{"compound": "orthorhombic CO2 (carbon dioxide)", "space_group": "Pnma", "system": "external pressure of 0.5 GPa", "method": "DD-RSH-CAM", "calculated band gap [eV]": 12.3}
{"compound": "Pb3SnCd2Te6", "space_group": "P3m1", "method": "hybrid DFT (HSE06)", "calculated band gap [eV]": 0.3}
{"compound": "NiV2S4", "space_group": "C2/m", "method": "AM05", "calculated band gap [eV]": 0.0}
{"compound": "cubic AgF6KNaRb", "space_group": "F-43m", "system": "cell parameters taken from RbKNaCuF6", "method": "hybrid DFT (HSE06)", "calculated band gap [eV]": 0.0}
{"compound": "CsAgS3", "space_group": "C2/c", "system": "+2% biaxial strain in the (001) plane", "method": "hybrid DFT (HSE06)", "calculated band gap [eV]": 2.5}
{"compound": "cubic BaO6PbRuSr", "space_group": "F-43m", "method": "hybrid DFT (HSE06)", "remark": "not the ground state", "calculated band gap [eV]": 0.0}
{"compound": "monoclinic C6H10O6", "space_group": "C2", "system": "external pressure of 6 GPa", "method": "TASK", "calculated band gap [eV]": 4.9}
{"compound": "tetragonal Mn2Se4Sn", "space_group": "I-42m", "system": "cell parameters taken from Mn2GeSe4", "method": "hybrid DFT (HSE06)", "calculated band gap [eV]": 1.7}